{"compound": "monoclinic La3H2FCl6", "space_group": "Cm", "method": "r2SCAN+D3(BJ)", "average distance between H and its 3 nearest neighbours [angstrom]": 2.344, "average distance between F and its 3 nearest neighbours [angstrom]": 2.394}